Calculated properties

Within HSE06 ΔSCF on r²SCAN+rVV10 geometries, an N atom (in C6H18N3Zr; bonded to 2 C and Zr; accepting an H bond from N; one of 3 alike) of the adsorbed product of the step N-H* + Zr(NMe2)4 → N-Zr(NMe2)3* + HNMe2 on NH2/NH-terminated β-Si3N4(0001) with 6.0 NH2 nm⁻² and 6.0 NH nm⁻² (coverage = 0.67/nm2) (remark: not checked against measurements; the product may have lower forms) is found to have a core-level N 1s binding-energy shift (relative to N bonded to 2 C and Zr in gaseous Zr(NMe2)4) of -1.64 eV.
An N atom (bonded to 3 Si at 1.72 to 1.93 Å; 1.9 Å from the defect's centre; 1.3 Å into the amorphous Si3N4 from the interface) at a Si dangling bond (backed by three N) (charge -1; 2.3 Å into the amorphous Si3N4 from the interface) in a stack of Si3N4 with an overlayer of SiO2 (model 2) was studied in HSE06 ΔSCF (remark: atoms' shifts narrowly missed their lab check; one small model of the interface), where its core-level N 1s binding-energy shift (relative to the same atom without the defect) equals -1.50 eV.
Within HSE06 ΔSCF on r²SCAN+rVV10 geometries, an N atom (bonded to 3 C; one of 2 alike) of intact adsorbed 1,3-dimethylimidazol-2-ylidene on a-Al2O3 (7.2 OH/nm²) (coverage = 0.90/nm2) (remark: not checked against measurements; one small patch, and a learned potential made the glass; the surface is metastable, as it has a lower form) is found to have a core-level N 1s binding-energy shift (relative to N bonded to 3 C in gaseous IMe) of 0.94 eV.
An N atom (in C10H24MoN3; bonded to C and Mo; one of 2 alike) of the adsorbed product of the step Si-H* + Mo(NtBu)2(NMe2)2 → Si-Mo(NtBu)2(NMe2)* + HNMe2 on (2×1)-reconstructed Si(100) surface with each dimer atom capped by one H (coverage = 0.85/nm2) was studied in r²SCAN ΔSCF on r²SCAN+rVV10 geometries (remark: not checked against measurements; the product may have lower forms), where its core-level N 1s binding-energy shift (relative to N bonded to C and Mo in gaseous Mo(NtBu)2(NMe2)2) equals -0.23 eV, its initial-state part of the N 1s shift (relative to N bonded to C and Mo in gaseous Mo(NtBu)2(NMe2)2) equals 1.10 eV and its final-state (screening) part of the N 1s shift (relative to N bonded to C and Mo in gaseous Mo(NtBu)2(NMe2)2) equals -1.33 eV.
An N atom (in C9H24HfN3; bonded to 2 C and Hf; one of 3 alike) of the adsorbed product of the step O-H* + Hf(NEtMe)4 → O-Hf(NEtMe)3* + HNEtMe on (101) face of alpha-cristobalite SiO2 carrying 4.9 hydroxyls per square nanometre as single silanols (coverage = 0.61/nm2) was studied in PBEsol ΔSCF on r²SCAN+rVV10 geometries (remark: not checked against measurements; the product may have lower forms), where its core-level N 1s binding-energy shift (relative to N bonded to 2 C and Hf in gaseous Hf(NEtMe)4) equals 0.17 eV.
Within PBEsol ΔSCF on r²SCAN geometries, Al on Ga's site next to interstitial N in wurtzite GaN (P63mc) (charge -1, atom: N with 1 N at 1.49 Å, 2 Ga at 1.80 to 2.12 Å and 1 Al at 1.85 Å, part of the defect) (remark: such values missed their lab check) is found to have a core-level N 1s binding-energy shift (relative to the perfect crystal) of -1.04 eV.
Within PBEsol ΔSCF on r²SCAN+rVV10 geometries, an N atom (in H3N2; bonded to 2 H and N, and to Ru of the surface) of the adsorbed product of the step N2H4 → NHNH2* + H* (N2H4 dissociates at a bond to H) on Ru(0001)-(2×2) with 0.25 ML of O in hcp sites (coverage = 0.99/nm2) (remark: not checked against measurements; the product may have lower forms) is found to have a core-level N 1s binding-energy shift (relative to N bonded to 2 H and N in gaseous N2H4, after adding the adsorbate-free surface's work function) of -0.05 eV.
Within PBEsol ΔSCF on r²SCAN+rVV10 geometries, an N atom (bonded to 2 H and C, and to Hf of the surface; donating an H bond to O) of intact adsorbed aniline on bare monoclinic HfO2(-111) (coverage 0.76 per nm²) (remark: not checked against measurements) is found to have a core-level N 1s binding-energy shift (relative to N bonded to 2 H and C in gaseous aniline) of 0.09 eV.
Within r²SCAN ΔSCF, an N atom (bonded to 5 Ti at 2.04 to 2.16 Å; 4.0 Å from the defect's centre; in the electrode's outer plane) at Y on Al's site (3.6 Å into the amorphous Al2O3 from the electrode's outer plane) in a stack of amorphous Al2O3 between TiN(001) electrodes with 5.2 more O per nm² (remark: atoms' shifts narrowly missed their lab check; one small model of the interface; the stack has a lower, rebuilt form; includes a wider rearrangement of the stack; atoms move off their sites) is found to have a core-level N 1s binding-energy shift (relative to the same atom without the defect) of -0.12 eV.
Within r²SCAN ΔSCF, an N atom (bonded to 5 Ti at 2.12 to 2.18 Å and 1 La at 2.98 Å; bonded to the added La; in the electrode's outer plane) at La on Hf's site (2.9 Å into the amorphous HfO2 from the electrode's outer plane) in a stack of TiN(001)–amorphous HfO2–TiN(001) junction with O added at an areal density of 5.2 nm⁻² (remark: atoms' shifts narrowly missed their lab check; one small model of the interface; the stack has a lower, rebuilt form; includes a wider rearrangement of the stack; atoms move off their sites) is found to have a core-level N 1s binding-energy shift (relative to the same atom without the defect) of -0.06 eV.
Within PBEsol ΔSCF on HSE06 geometries, an N atom (bonded to 2 Al at 1.84 to 1.90 Å and 2 Ga at 1.95 to 2.00 Å; 1.8 Å from the defect's centre; 1.3 Å into the Al0.25Ga0.75N from the interface at the metal face (0001) of Al0.25Ga0.75N) at an Al dangling bond (backed by three N) (charge +1; 1.2 Å into the Al0.25Ga0.75N from the interface at the metal face (0001) of Al0.25Ga0.75N) in a stack of Si3N4/Al0.25Ga0.75N system (polar Al0.25Ga0.75N orientations) (remark: atoms' shifts narrowly missed their lab check; one small model of the interface) is found to have a core-level N 1s binding-energy shift (relative to the same atom without the defect) of 0.64 eV, an initial-state part of the N 1s shift (relative to the same atom without the defect) of 0.66 eV and a final-state (screening) part of the N 1s shift (relative to the same atom without the defect) of -0.02 eV.
Within r²SCAN ΔSCF on r²SCAN+rVV10 geometries, an N atom (bonded to 2 C and Si; one of 3 alike) of intact adsorbed SiH(NMe2)3 on pristine copper (111) substrate (coverage = 1.14/nm2) (remark: not checked against measurements; the hole is probably overscreened in this small cell) is found to have a core-level N 1s binding-energy shift (relative to N bonded to 2 C and Si in gaseous SiH(NMe2)3, after adding the adsorbate-free surface's work function) of 0.01 eV and a final-state (screening) part of the N 1s shift (relative to N bonded to 2 C and Si in gaseous SiH(NMe2)3, after adding the adsorbate-free surface's work function) of -1.71 eV.
Within RPBE ΔSCF on r²SCAN+rVV10 geometries, an N atom (bonded to 2 C and Ta; N-C 1.45 Å, N-Ta 2.08 Å) of intact adsorbed Ta(NMe2)5 on pristine iridium (111) substrate (coverage = 0.98/nm2) (remark: not checked against measurements; partly dissociated, with a bond stretched by over 18%; the hole is probably overscreened in this small cell; a charge-transfer final state, so the main line may lie higher) is found to have a core-level N 1s binding-energy shift (relative to N bonded to 2 C and Ta in gaseous Ta(NMe2)5, 1.45, 1.45 and 2.04 Å from its heavy neighbours, after adding the adsorbate-free surface's work function) of 0.27 eV.
An N atom (in C6H18HfN3; bonded to 2 C and Hf, and to Ti of the surface) of the adsorbed product of the step Hf(NMe2)4 → Hf(NMe2)3* + NMe2* on clean rutile TiO2(110) surface (coverage = 0.87/nm2) was studied in r²SCAN ΔSCF on r²SCAN+rVV10 geometries (remark: not checked against measurements; the product may have lower forms), where its core-level N 1s binding-energy shift (relative to N bonded to 2 C and Hf in gaseous Hf(NMe2)4) equals 0.95 eV, its initial-state part of the N 1s shift (relative to N bonded to 2 C and Hf in gaseous Hf(NMe2)4) equals 2.47 eV and its final-state (screening) part of the N 1s shift (relative to N bonded to 2 C and Hf in gaseous Hf(NMe2)4) equals -1.52 eV.
An N atom (bonded to 2 H and C, and to Al of the surface) of intact adsorbed tBuNH2 on bare NiAl(110) (coverage 1.08 per nm²) was studied in PBEsol ΔSCF on r²SCAN+rVV10 geometries (remark: not checked against measurements), where its core-level N 1s binding-energy shift (relative to N bonded to 2 H and C in gaseous tBuNH2, after adding the adsorbate-free surface's work function) equals 0.09 eV.
Within HSE06 ΔSCF, an N atom (bonded to 3 Si at 1.75 to 1.79 Å; 4.4 Å into the amorphous Si3N4 from the interface) in a stack of Si3N4 film on the Si(001) substrate (remark: atoms' shifts narrowly missed their lab check; one small model of the interface) is found to have a core-level N 1s binding-energy shift (relative to the mean line inside the amorphous Si3N4) of 0.11 eV.
Within RPBE ΔSCF on r²SCAN+rVV10 geometries, an N atom (bonded to H, C and Si) of intact adsorbed SiH2(NHtBu)2 on bare CoSi2(111), ending in a Si-Co-Si trilayer (coverage 0.91 per nm²) (remark: not checked against measurements; at best metastable, as a reacted form is lower) is found to have a core-level N 1s binding-energy shift (relative to N bonded to H, C and Si in gaseous SiH2(NHtBu)2, after adding the adsorbate-free surface's work function) of -0.30 eV.
Zn substituting for B in boron nitride (F-43m, no. 216) (charge -1, atom: N with 3 B at 1.50 Å and 1 Zn at 1.82 Å, 1.8 Å from the defect) was studied in r²SCAN ΔSCF (remark: such values missed their lab check), where its core-level N 1s binding-energy shift (relative to the perfect crystal) equals -1.72 eV, its initial-state part of the N 1s shift (relative to the perfect crystal) equals -1.79 eV and its final-state (screening) part of the N 1s shift (relative to the perfect crystal) equals 0.07 eV.
Within r²SCAN ΔSCF on HSE06 geometries, an N atom (bonded to 4 Ga at 1.91 to 1.97 Å; 2.4 Å from the defect's centre; 6.1 Å into the GaN from the interface at the N face (000-1) of GaN) at interstitial H (charge -1; 5.5 Å into the GaN from the interface at the Ga face (0001) of GaN) in a stack of coherently strained Al0.25Ga0.75N on GaN(0001) (remark: atoms' shifts narrowly missed their lab check; one small model of the interface; the alloy is an ordered stand-in) is found to have a core-level N 1s binding-energy shift (relative to the mean line inside the GaN without the defect) of -0.79 eV.
Within r²SCAN ΔSCF, a C_i center in aluminium nitride (AlN) (charge +4, atom: N with 1 C at 1.38 Å and 3 Al at 1.96 to 2.09 Å, 1.4 Å from the defect) (remark: such values missed their lab check) is found to have a core-level N 1s binding-energy shift (relative to the perfect crystal) of 4.20 eV, an initial-state part of the N 1s shift (relative to the perfect crystal) of 4.24 eV and a final-state (screening) part of the N 1s shift (relative to the perfect crystal) of -0.04 eV.
Within PBEsol ΔSCF on r²SCAN+rVV10 geometries, an N atom (bonded to 2 C and Zr, and to In of the surface) of intact adsorbed Zr(NMe2)4 on bare a-InGaZnO4 surface (coverage = 0.86/nm2) (remark: not checked against measurements; one small patch, and a learned potential made the glass; partly dissociated, with a bond stretched by over 18%) is found to have a core-level N 1s binding-energy shift (relative to N bonded to 2 C and Zr in gaseous Zr(NMe2)4) of 0.92 eV.
An N atom (bonded to N) of intact adsorbed N2 on bare Pnma-NiSi(010) (shortest cell edge along b) (coverage = 0.89/nm2) was studied in PBEsol ΔSCF on r²SCAN+rVV10 geometries (remark: not checked against measurements; the thin slab distorts; the surface is metastable, as it has a lower form), where its core-level N 1s binding-energy shift (relative to N bonded to N in gaseous N2, after adding the adsorbate-free surface's work function) equals -5.63 eV.